Computed values

bare Ru(0001) surface, Hf(NO3)4 adsorbed on a full inhibitor layer of acetic acid (bound by AcOH → C2H3O2* + ½ H2; 7.6 per nm²), 1.57 nm² periodic slab, gas held at 10 Pa | transition-state theory on r2SCAN+rVV10 (remark: not checked against measurements; the adsorbed precursor is ionized, so this holds only at about one per cell; with estimated vibrations) | log₁₀ of the equilibrium fractional surface coverage of the undissociated molecule at 250 °C, reactions excluded: -6.6